Simulation summary

DFT-LDA run on MgAl2Se4 (P-42m) (remark: without LO-TO splitting) finished: top optical phonon = 418 cm-1
BEEF-vdW run on TiNbCoAl5 (P4/mmm) finished: energy of formation = -0.3 eV/atom